DFT results

HSE06 gives ScMo(BO3)2 [C2/c] a calculated minimum direct band gap of 3.28 eV and a bandgap calculated with spin–orbit coupling (SOC) of 3.20 eV.